{"formula": "Zr4CAs4", "sg": "I4/mmm, tetragonal", "case": "+3% biaxial strain in the (001) plane", "xc": "PET-MAD-S 1.6 (machine-learned potential)", "energy relative to the unstrained cell [meV/atom]": 21.48, "mean in-plane stress, positive in tension [GPa]": 4.367}
{"formula": "ordered Al0.75In0.25P", "sg": "Amm2, orthorhombic", "case": "+1.5% uniaxial strain along [100]", "xc": "GFN1-xTB (tight binding)", "energy relative to the unstrained cell [meV/atom]": 1.360, "uniaxial stress, positive in tension [GPa]": 1.253}